Calculated properties

Pb₂Ge₃C (Imm2, no. 44); MS-PBEl; volume 24.0 Å³/atom